C10H18Cu3N4O16P4 (space group P-1) was studied in r²SCAN+rVV10, where its Curie temperature equals 12 K, its mean field temperature equals 37 K, its Curie Weiss temperature equals -34 K and its magnon bandwidth equals 26 meV.